Simulation summary

- GeO6Sr2Ti [#141]: r2SCAN net magnetic moment 0.0 μB/atom
- C5Co2NiTi5 [#51]: PBEsol (remark: the magnetic order is undecided) net magnetic moment 0.3 μB/atom
- ErO5SbZr [#14]: r2SCAN+rVV10 (remark: 4f moments left out) net magnetic moment 0.0 μB/atom
- Ti7MnAl24 [Pm-3m]: r2SCAN net magnetic moment 0.1 μB/atom
- YMgAuO3 [P3m1]: r2SCAN net magnetic moment 0.0 μB/atom
- AgFe2NaS4 [#4]: r2SCAN net magnetic moment 0.0 μB/atom
- YMnO4 [I41/amd]: r2SCAN net magnetic moment 0.0 μB/atom
- InTa3N6 [Ibca]: r2SCAN net magnetic moment 0.0 μB/atom
- Co3CuNi3 [#166]: r2SCAN (remark: the magnetic order is undecided) net magnetic moment 1.1 μB/atom
- CoNi3Si2 [#11]: r2SCAN net magnetic moment 0.0 μB/atom
- CoO7Ta2 [#2]: HSE06+D3 net magnetic moment 0.0 μB/atom
- BHMg2O4 [#4]: r2SCAN+rVV10 net magnetic moment 0.0 μB/atom
- In2N [#122]: r2SCAN net magnetic moment 0.0 μB/atom
- BaBiCuF7 [#14]: r2SCAN (remark: the magnetic order is undecided) net magnetic moment 0.0 μB/atom
- α-PbO2-type GeO2: r2SCAN net magnetic moment 0.0 μB/atom
- AlCHf [#143]: r2SCAN net magnetic moment 0.0 μB/atom